First-principles data

crystal & space group & case & theory & remark & result \\
\hline
CuAu-I ordered In$_{0.5}$Ga$_{0.5}$As & P$\bar{4}$m2, tetragonal & diffusion of interstitial calcium, an ordered alloy, path: the lowest for long-range travel within one plane, charge +2 & HSE06 & not checked against measurements & E$_{m}$ 1.24 eV \\
Mo & Im$\bar{3}$m, cubic & vacancy-mediated migration of calcium, substitutional on the Mo site, paired with V_Mo & optB86b-vdW on r2SCAN geometries & not checked against measurements & migration barrier in all three dimensions 1.46 eV; highest saddle-point energy for solute jumps, relative to the most stable solute–vacancy pair 0.27 eV; E$_{b}$(solute–vacancy), with E$_{b}$ > 0 for attraction 0.50 eV \\
diffusion of the pair of substitutional Sb and a vacancy on Si sites along the (011) twin boundary in MnP-type NiSi & - & - & r2SCAN & not checked against measurements & migration activation energy E$_{a}$,m parallel to [100] 1.56 eV; migration activation energy E$_{a}$,m parallel to [01$\bar{1}$] 1.56 eV; lowest-direction migration energy relative to bulk 0.08 eV; migration barrier in the easiest direction minus the bulk's, plus the segregation energy -0.19 eV \\
Ti2AlN & P63/mmc & Ge migration by the interstitial mechanism & RPBE on r2SCAN geometries & not checked against measurements & migration barrier within the (001) plane 0.13 eV; upper bound on the migration barrier for three-dimensional diffusion 6.50 eV; formation energy of the highest transition state for Ge migration, referenced to bulk Ge 1.99 eV \\